rigid-ion Morse (force field) predicts that rhombohedral BTO (4 GPa) has an enthalpy relative to the Pm-3m structure of 0.00 meV/atom. RPBE+D3 predicts that SnCdO$_2$ (space group No. 99) (remark: doubtful: it includes the strain energy of another functional's geometry) has a formation energy of -0.97 eV/atom. SevenNet-0 (machine-learned potential) predicts that Hf$_2$BiKO$_6$ (space group No. 38) (remark: without LO-TO splitting) has a highest zone-center phonon of 731 cm-1. GW (G₀W₀@PBE) predicts that zinc sulphate (ZnSO$_4$) (space group No. 216) has a calculated smallest direct gap of 7.920 eV. GW (G₀W₀@PBEsol) gives yttrium orthoaluminate (YAlO$_3$) (space group No. 167) (2 GPa) a calculated band gap of 7.25 eV. r2SCAN+rVV10 predicts that Cu2Pt (space group R32) has a density of states within about 0.2 eV of the Fermi level of 0.479 states/eV per atom. DFT-PBE predicts that Ge (space group Ia-3) (+1.5% biaxial strain in the (110) plane) has a density of states within about 0.2 eV of the Fermi level of 0.208 states/eV per atom, an energy relative to the unstrained cell of 3.628 meV/atom and a mean in-plane stress, positive in tension of 1.676 GPa. DFT-PBEsol gives ZnAgN (space group No. 194) a lattice constant a of 3.359 Å, a lattice constant c of 8.087 Å, a density of 7.871 g/cm³ and a mean distance to the nearest neighbour of 2.227 Å. DFT-PBEsol predicts that NbHfC$_2$ (space group No. 123) has a density of 10.61 g/cm³, a mean distance to the nearest neighbour of 2.254 Å, a lattice constant a of 3.202 Å, a lattice constant c of 4.507 Å and a mean distance from the Nb site to its 6 nearest neighbours of 2.261 Å. revPBE predicts that VWC (space group Pmn21) (+1.6% uniaxial strain along [100]) has a calculated band gap of 0.00 eV. DFT-PBEsol gives VTaSe$_5$ (space group No. 107) a magnetic moment of 0.01 μB/atom. DFT (LDA) predicts that Mo$_3$NbTe$_8$ (space group No. 187) has a density of states within about 0.4 eV of the Fermi level of 0.281 states/eV per atom.